Relaxed structures from a DFT study of the aqueous cleavage of the In-P bond of In(OH)2(H2O)-PH2 (a cluster model of InP) by water (helped by NH3); 3 further explicit waters

They can include metastable forms and fragments. Learned potentials proposed many of the starting structures.

An intermediate (17 H, 1 In, 1 N, 7 O and 1 P atoms, singlet), relaxed in B3LYP-D4 in a continuum of water:
27
pbc="F F F"
O -1.592 -0.942 -0.789
In -0.679 0.013 0.876
O 0.624 1.047 2.205
O 1.096 0.39 -0.618
P 0.647 -2.415 1.462
O -1.483 1.979 0.089
N -1.289 2.034 -2.546
O 0.424 -1.638 -2.305
O 2.993 0.284 1.355
O -2.27 -0.373 2.216
H -2.15 -1.666 -0.468
H -0.427 -1.454 -1.794
H 0.241 -1.377 -3.22
H 1.933 0.291 -0.105
H -0.099 -3.61 1.384
H 1.218 -2.591 2.741
H 0.387 0.819 3.116
H -1.502 2.927 -2.997
H -1.4 2.042 -0.945
H -1.925 1.34 -2.947
H 1.753 -2.79 0.669
H 1.074 -0.324 -1.303
H -0.995 2.736 0.449
H 3.613 1.027 1.392
H 2.153 0.609 1.808
H -1.998 -0.129 3.113
H -0.345 1.77 -2.837

An intermediate (17 H, 1 In, 1 N, 7 O and 1 P atoms, singlet), relaxed in B3LYP-D4 in a continuum of water:
27
pbc="F F F"
O 0.311 -1.896 0.219
In 0.849 -0.136 -0.822
O -1.918 2.411 -1.472
O -1.404 -0.308 -1.796
P 1.842 0.077 -3.126
O 0.349 -1.257 2.867
N 2.692 0.102 0.6
O -1.707 0.563 2.079
O -2.353 -1.629 0.439
O -0.083 1.483 0.2
H 0.743 -2.676 -0.16
H -1.505 2.951 -2.162
H -1.931 -0.741 -1.082
H 2.399 -0.012 1.574
H 3.131 -0.378 -2.731
H 1.4 -1.213 -3.533
H -1.732 0.621 -1.836
H -1.185 2.205 -0.822
H 3.406 -0.607 0.413
H 3.147 1.016 0.522
H 0.576 2.089 0.57
H -2.236 1.28 2.458
H -2.334 -0.874 1.066
H -1.395 -1.894 0.393
H -0.367 -0.593 2.819
H -1.11 0.986 1.391
H 0.414 -1.572 1.93
